{"compound": "Fr₂MnI₄Cl₂", "space_group": "#139", "method": "PBEsol+U", "remark": "doubtful: it includes the strain energy of another functional's geometry", "energy of mixing ΔE_mix (reference states: Fr₂MnCl₆ and Fr₂MnI₆, both in space group Fm3̄m) [meV atom⁻¹]": 1.165}